Crystal & Space group & Method & net magnetization [μB/atom] \\
\hline
In2Al2Sb2O7 & P-3m1 & HSE06 hybrid DFT & 0.00 \\
LiNiAs & R-3m & r2SCAN meta-GGA & 0.00 \\